r2SCAN ΔSCF run on amorphous oxide of In and Ga in the atomic ratio 1:5, Ga atom (with a share of the trapped electrons; neighbours O at 1.87, 1.89 and 1.91 Å; nearest metal In at 2.74 Å; 1.62 Å from the defect) at an O vacancy (charge 0; the missing O was bonded to 1 In and 2 Ga; nearest metals Ga at 1.6 Å, Ga at 2.1 Å, In at 2.2 Å, Ga at 3.0 Å and Ga at 3.3 Å) (remark: not checked against measurements; a learned potential made the glass) finished: core-level Ga 2p binding-energy shift (relative to its element's mean in the defect-free film) = -0.32 eV
LC-ωPBE-D3(BJ)/SMD//B3LYP-D4 run on HF attack on a Si(OH)3-Ge(SiH3)3 cluster representing SiGe with Si–Ge bond rupture in aqueous medium, explicit solvation by 3 further H2O, 1 mol dm⁻³ etchant, by an associative mechanism (remark: this method missed its lab check; the change with temperature is unreliable; ωB97M-V's barriers for Ge and SiGe are far above those from measured etch rates) finished: log10 of the Eyring rate per bond in s⁻¹ (80 °C, 1 mol/L of etchant) = 2.6
HISS run on O-site Cl in amorphous Ga-Zn mixed oxide ([Ga]:[Zn] = 1:2), O site, d(Ga–O) = 1.83, 1.85 Å and d(Zn–O) = 1.99 Å in the defect-free cell (remark: a learned potential made the glass; not checked against measurements; one site in one model; includes a lasting rearrangement of the glass) finished: Fermi level, counted upwards from the conduction band minimum, at which the ion takes two electrons and parts into a neutral O vacancy and a distant ion (charge +1) = -0.13 eV
r2SCAN+rVV10 run on amorphous SiO2 with 4.1 OH per nm², band of the bend of OH bonded to Si (mixed with the antisymmetric Si-O stretch of OH bonded to Si; the 3rd highest in wavenumber of 3 such; one mode per cell) at the reacting site before the step O-H* + (O)2Hf(C5H5)(NMe2)* → (O)3Hf(C5H5)* + HNMe2 (earlier: HfCp(NMe2)3 binds at O-H and loses NMe2 as HNMe2, then the grafted group loses NMe2 as HNMe2 to another O-H), 1.5 nm² cell (remark: such values missed their lab check in r2SCAN+rVV10; one small patch, and a learned potential made the glass) finished: harmonic wavenumber = 890 cm-1
G0W0@ωB97X-D3(BJ)//ωB97X-D3(BJ) run on gaseous CH2(SiCl3)2, name: bis(trichlorosilyl)methane finished: binding energy of occupied level 1 (counted from the highest, with levels of like energy grouped) = 11.8 eV, binding energy of occupied level 2 (counted from the highest, with levels of like energy grouped) = 12.1 eV, binding energy of occupied level 3 (counted from the highest, with levels of like energy grouped) = 12.4 eV, binding energy of occupied level 4 (counted from the highest, with levels of like energy grouped) = 12.8 eV, binding energy of occupied level 5 (counted from the highest, with levels of like energy grouped) = 13.1 eV, binding energy of occupied level 6 (counted from the highest, with levels of like energy grouped) = 14.3 eV
DFT (LDA) run on polar orthorhombic (Pca21) HfO2 with S on 1.56% of the anion sites, stress-free, Hf32O63S cell, uniform polarization reversal through the tetragonal structure (remark: the same calculation in r2SCAN+rVV10 missed its lab check; the tetragonal structure is no minimum here, so the path may pass by others; real films switch at far lower fields) finished: intrinsic coercive field from the path's steepest slope (forward) = 17.5 MV/cm, intrinsic coercive field from the path's steepest slope (backward) = 17.5 MV/cm
ωB97M-V/SMD//B3LYP-D4 run on second transition state in the aqueous cleavage of the Si-Sb bond of Si(OH)3-SbH2 (a cluster model of antimony-doped silicon) by HF2⁻, 3 further explicit waters, etchant at 1 mol/L, associative path; at this point: Si-Sb breaks finished: Si-Sb Wiberg bond order (bond to the leaving group) = 0.41, intrinsic atomic orbital charge on the central Si = 1.82 e, intrinsic atomic orbital charge on the leaving Sb = -0.37 e
r2SCAN+rVV10//rev-vdW-DF2 run on the reaction Mo((CH3)3CN)2(N(CH3)2)2* → Mo((CH3)3CN)2(CH3NCH2)(N(CH3)2)* + H* on Si-terminated tetragonal MoSi2(112) precovered with 3.6 I per nm², 1.65 nm² cell (remark: the same calculation in rev-vdW-DF2 missed its lab check on clean surfaces' barriers; any barrier to entering the layer is left out) finished: energy of the transition state relative to the gas-phase reactant = -1.40 eV
r2SCAN+rVV10 on rescaled rev-vdW-DF2 geometries run on substitutional Nb replacing one N atom at a depth of 4.3 Å beneath the TiN(100) surface, Nb displaced from the lattice site after relaxation (remark: the same calculation in rev-vdW-DF2 missed its lab check on pure metals) finished: substitution energy (Nb taken from solid Nb, N returned to gaseous NH3 minus 3/2 H2) = 11.30 eV
RPBE//rev-vdW-DF2 run on Cl adatom on Ni-terminated δ-Ni2Si(100) (b < a < c setting) with 5.7 CO nm⁻² preadsorbed, supercell area of 1.05 nm² (remark: the same calculation in rev-vdW-DF2 missed its lab check on clean surfaces) finished: adsorption energy (negative if bound) = -2.62 eV, change in adsorption energy from the clean surface (positive if weaker) = 0.46 eV
DFT-HSE06 run on 3C-SiC, Ag(Si) defect, 3C polytype, charge -2, spin 1/2, about C3v symmetry, nucleus: Si with 4 C at 1.87 to 1.89 Å, 4.6 Å from the atom with the most spin, mean of 3 alike finished: net spin on the atom (in its Voronoi cell) = 0.003 electrons, net p spin on the atom (in its PAW sphere) = 0.002 electrons, net d spin on the atom (in its PAW sphere) = 0.001 electrons
DFT-HSE06 run on Cl on O's site in amorphous InGaZnO4 of low density (5.53 g/cm³), at an O site originally bonded to Ga at 1.85 Å, Zn at 1.93 Å, In at 2.14 Å (remark: a learned potential made the glass; not checked against measurements; one site in one model; one of its charges may have a lower form; the ion has left its site, so it's more like an interstitial near a neutral vacancy; includes a lasting rearrangement of the glass) finished: transition level below conduction band (+1/-1) = -0.36 eV
DFT-PBEsol run on zinc blende ZnO with La on 12.5% of the cation sites and compensating vacancies on 6.25% of the cation sites, stress-free, one quasi-random Zn39La6O48 cell (remark: not checked against measurements) finished: lattice constant a = 4.603 Å
HSE06 ΔSCF on r2SCAN geometries run on HfZrO4 [Pc], Mg(Hf)–C(O) center, polar orthorhombic phase, Hf and Zr in alternate (001) planes, charge -2, on the O site with 2 Hf at 2.04 to 2.14 Å and 1 Zr at 2.17 Å, atom: C with 1 O at 1.53 Å, 2 Zr at 2.13 to 2.47 Å, 1 Hf at 2.18 Å and 1 Mg at 2.21 Å, part of the defect (remark: such values missed their lab check) finished: core-level C 1s binding-energy shift (relative to C on O's site at charge -2) = 2.19 eV
r2SCAN+rVV10 on rescaled r2SCAN geometries run on Ru2Al3 [I4/mmm], S bound to the Al vacancy, energetically preferred Al site, S adjacent to 4 Ru and 5 Al, includes forming the vacancy, sulfur uptake from H2S giving off H2, removed atom going to pure aluminum (remark: not checked against measurements) finished: solution energy (without zero-point energy) = 0.85 eV, solution energy (with zero-point energy from r2SCAN) = 0.77 eV
PBEsol ΔSCF on r2SCAN+rVV10 geometries run on clean m-HfO2(001), O atom (bonded to H and O; donating an H bond to O) of intact adsorbed H2O2, θ = 0.95 nm⁻² (remark: not checked against measurements; the surface is metastable, as it has a lower form; at best metastable, as a reacted form is lower; a bond of the surface opens; less sure, as electrons probably drifted into a level that the hole pulls down) finished: core-level O 1s binding-energy shift (relative to O bonded to H and O in gaseous H2O2) = -1.81 eV
r2SCAN+rVV10 run on GaN(0001), with OH on three in four of the top Ga atoms and H2O on the rest, reaction O-H* + AlMe3 → O-AlMe2* + CH4 (first ligand exchange), 1.05 nm² cell (remark: not checked against measurements; other bonds change too; the polar slab has an unscreened field) finished: adsorption energy before reaction (negative if bound) = -1.38 eV
rev-vdW-DF2 run on Ru_3 cluster on monolayer MoTe2, most stable cluster geometry obtained, surface reaction not included (remark: the same calculation in r2SCAN+rVV10 missed its lab check; rests on an intact structure that is metastable against reacting with the surface) finished: energy per atom relative to the bulk metal = 3.31 eV, binding energy per atom against free atoms (positive if bound) = 3.85 eV
HSE06-D3(BJ)//r2SCAN+rVV10 run on (10-14)-oriented NiCl2 surface, ligand transfer Cl* + Ga(CH3)3 → CH3* + GaCl(CH3)2, which hands CH3 to a top Ni atom (originally bonded to 5 Cl), 1.44 nm² supercell (remark: not checked against measurements) finished: adsorption energy before reaction (negative if bound) = -0.78 eV, reaction energy (from the separated reactants to the adsorbed products, before desorption) = 0.42 eV
DD-RSH-CAM run on B20 RuSi, Au(i) defect (remark: an unsure finite-size correction; a lower state may be missing; spin-orbit coupling matters here, and is left out; less sure for a partly filled d or f shell; a charge may not be stable; this method missed its lab check) finished: transition level above valence band (+1/0) = 0.09 eV, transition level below conduction band (+1/0) = 0.38 eV, transition level above valence band (0/-1) = 0.25 eV, transition level below conduction band (0/-1) = 0.22 eV
LAK on r2SCAN geometries run on amorphous In-Zn oxide (In:Zn = 2:1), In atom (bonded to 4 O; 3.80 Å from the defect) at an O vacancy (charge 0; the missing O was bonded to 3 In; nearest metals In at 1.6 Å, In at 2.0 Å, In at 2.1 Å, Zn at 3.6 Å and Zn at 3.6 Å) (remark: such values missed their lab check, which had only other elements; a learned potential made the glass) finished: quadrupole coupling C_Q of ¹¹⁵In = 181 MHz
TASK on r2SCAN geometries run on V-doped SnO2 (P42/mnm, 4.17% of Sn sites substituted, 1.1×10²¹ cm⁻³), periodic neutral impurities, r2SCAN lattice of the undoped host, spin-orbit coupling neglected (remark: not checked against measurements) finished: share of the conduction band edge on V = 0.7 %, spin splitting of the conduction band edge (minority minus majority) = 0.008 eV
DFT-r2SCAN run on amorphous oxide of In and Zn in the atomic ratio 1:2, O atom (bonded to 3 In and 1 Zn; 2.93 Å from the defect) at interstitial H (charge +1; as a hydroxyl; nearest metals Zn at 2.3 Å, Zn at 2.4 Å, In at 2.5 Å, Zn at 2.5 Å and Zn at 2.6 Å) (remark: not checked against measurements; a learned potential made the glass; without the cell's charged background, about 0.2 eV higher per unit of positive charge; with the core hole its sign may differ) finished: initial-state O 1s binding-energy shift (relative to its element's mean in the defect-free film) = -0.03 eV, initial-state O 1s binding-energy shift (relative to the same atom without the defect) = 0.14 eV
r2SCAN+rVV10 run on clean Si(111)-2×2 with adatoms, band of the Si-B stretch of BH3 bonded to Si (one mode per cell) at the reacting site after the step B2H6(g) → BH3* + BH3(g) (at an adatom and the nearest rest atom (bare Si and bare Si)), 1.5 nm² cell (remark: the product may have lower forms) finished: mean length of the stretching bonds = 2.016 Å, Cartesian force constant between the bond's two atoms (along the bond) = 7.0 eV/Å²